DFT results

Compound & Symmetry & Functional & Modulus of rigidity [GPa] & Elastic modulus [GPa] \\
\hline
monoclinic Cs$_2$O$_7$Se$_2$ & P2$_1$, no. 4 & r²SCAN & 7 & 19 \\